At the r2SCAN level, S substituting for Te (3-fold site) in Sb4Te3 (R-3m) (1 in 12) shows a lattice constant a of 4.287 Å, a lattice constant c of 43.55 Å, a mean distance from the doped site to its 3 nearest neighbours of 2.692 Å and a change in volume per atom of -1.014 %. At the r2SCAN level, a (001)-oriented surface of epsilon1-Cu$_3$Ge (13.5 Å slab) shows a work function of 4.60 eV. Measurements on Cu3Ge (ε1 (orthorhombic), Pmmn) find a work function of 4.47 eV (film, epitaxial on c-plane sapphire, twinned, average over surface, KPFM). According to r2SCAN, Au on the Co site in C15 Co$_2$Ti (1/16 substitution) has a density of states within about 0.4 eV of the Fermi level of 1.111 states/eV per atom, a spin polarisation near the Fermi level of -34.95 % and a largest spin moment on one atom of 1.389 μB. At the HSEsol level, the neutral S vacancy (next to 1 Mo and 2 Ta) in VMoTa$_2$S$_8$ (#25) (24 atoms per supercell) shows a net spin moment of the cell of 5.025 μB and a largest spin moment on one atom of 1.473 μB. According to LDA, Si on the O site in rock-salt CaO (#225) (1/16 substitution) (remark: doubtful: it includes the strain energy of another functional's geometry) has a substitution energy of 11.53 eV. According to r2SCAN, a neutral N vacancy (next to 4 Hf and 2 Ti) in Hf2Ti2CN3 (P4/mmm) (32-atom cell) has a density of states within about 0.4 eV of the Fermi level of 0.365 states/eV per atom. At the PBEsol level, neutral Pt on the Sb site in Pt$_5$SrSb (#2) (42-site supercell, all Δμ = 0 relative to the elemental phases) shows a defect formation energy of 2.31 eV. At the HISS level, an atomically thin sheet of TiHf$_2$Te$_6$ (#148) (2-layer stack) shows a work function of 4.86 eV. According to r2SCAN, the neutral Al vacancy (site 2 of 2) in Al$_3$GaIn$_2$Sb$_6$ (#25) (48 atoms per supercell) has a mean outward shift of the defect site's first shell of neighbours of -0.257 Å and a largest shift of a host atom of 0.340 Å. According to PBEsol, a (11$\bar{2}$0)-oriented surface of CdYCsBr$_6$ (#149) (7.2 Å slab) has an ionization potential of 6.73 eV. According to HSE06, Sb on the Pb site in Pb$_2$ScBa$_3$O$_9$ (#164) (1/4 substitution) (remark: doubtful: a missing or small moment may come from starting with too little spin, or none) has a substitution energy of -5.18 eV. According to r2SCAN, the Pb3SSeTe (100) surface (#12) (13.0 Å thick layer) has an ionization potential of 4.55 eV. At the HSE06 level, a (11$\bar{2}$0)-oriented surface of GaPd$_2$La (#166) (6.6 Å slab) shows a density of states within about 0.2 eV of the Fermi level of 0.467 states/eV per atom. At the r2SCAN+rVV10 level, a (10$\bar{1}$0)-oriented surface of Al$_3$NiY$_3$Ge$_2$ (#189) (11.9 Å slab) shows a work function of 3.12 eV. According to PBEsol, Se substituting for As in MgSiPAs (I212121) (1 in 10) has a substitution energy of 0.25 eV. According to LDA, a (010)-oriented surface of Sc$_3$P (#62) (8.3 Å slab) (remark: doubtful: it includes the strain energy of another functional's geometry) has a surface energy of 1.64 J/m².